| compound | functional | remark | adatom adsorption energy E_ads (gas-phase atom as zero, negative if bound) [eV] |
|---|---|---|---|
| isolated Os adatom on Pd(100) | DFT-PBEsol | the same calculation in r2SCAN+rVV10 missed its lab check on metal adatoms; the adatom is metastable, as it's lower once it enters or rearranges the surface | -6.411 |
| a single Ag adatom on Cu(100) under 3% of biaxial compression | RPBE | the same calculation in r2SCAN+rVV10 missed its lab check on metal adatoms | -1.918 |
| a single Pt adatom on Mo(110) under 1.5% of biaxial tension | DFT-PBEsol | the same calculation in r2SCAN+rVV10 missed its lab check on metal adatoms | -6.946 |
| one zirconium atom adsorbed on the bare (001) face of β-phase Mo₂N | rev-vdW-DF2 | the same calculation in r2SCAN+rVV10 missed its lab check on metal adatoms | -5.796 |
| single manganese adatom supported on monolayer SnS₂ in the 1T phase | HSE06+D3(BJ)//r2SCAN+rVV10 | the same calculation in r2SCAN+rVV10 missed its lab check on metal adatoms | -3.022 |
| W monomer on Ta(110) with a quarter of the first-layer atoms replaced by Mn | DFT-PBEsol | the same calculation in r2SCAN+rVV10 missed its lab check on metal adatoms; a lower site may have been missed; the clean slab's structure differs between functionals; the added element's arrangement is assumed | -7.917 |
| Ru single adatom on one-layer WS₂, 3% biaxial stretch | rev-vdW-DF2 | the same calculation in r2SCAN+rVV10 missed its lab check on metal adatoms | -3.013 |
| isolated Ta adatom on Nb(110) | DFT-PBEsol | the same calculation in r2SCAN+rVV10 missed its lab check on metal adatoms | -6.971 |
| isolated Re adatom on Rh(110) | DFT-PBEsol | the same calculation in r2SCAN+rVV10 missed its lab check on metal adatoms; the adatom is metastable, as it's lower once it enters or rearranges the surface | -7.303 |
| lone antimony adatom on bare cubic-phase TaN(100) with a distorted structure | RPBE | not checked against measurements; a soft, vacancy-free slab, unlike the real crystal | -2.323 |
| single chlorine adatom on a bare InAs(110) surface | rev-vdW-DF2 | not checked against measurements | -2.572 |
| a single V adatom on Ag(111) | r2SCAN+rVV10 | this method missed its lab check on metal adatoms | -2.309 |
| isolated V adatom on Pt(100) | r2SCAN+rVV10 | this method missed its lab check on metal adatoms; functionals disagree on its spin | -6.363 |
| single silicon adatom on a bare MgO(100) surface | rev-vdW-DF2 | not checked against measurements | -1.989 |
| a single Sn adatom on Si(111), with one H on each top Si atom | rev-vdW-DF2 | the same calculation in r2SCAN+rVV10 missed its lab check on metal adatoms; it has partly or wholly broken a bond of the surface | -1.615 |
| a single Ge adatom on Re(0001) | RPBE | not checked against measurements | -4.083 |
| isolated Sb adatom on single-layer WSe₂ | rev-vdW-DF2 | not checked against measurements | -0.303 |
| a single In adatom on bare CoSi2(111), ending in a Si-Co-Si trilayer | rev-vdW-DF2 | the same calculation in r2SCAN+rVV10 missed its lab check on metal adatoms | -3.117 |
| single cobalt adatom on bare WC(0001) ending in W | RPBE | the same calculation in r2SCAN+rVV10 missed its lab check on metal adatoms | -3.966 |
| isolated Zr adatom on Al(110) | RPBE | the same calculation in r2SCAN+rVV10 missed its lab check on metal adatoms; the adatom is metastable, as it's lower once it enters or rearranges the surface | -5.129 |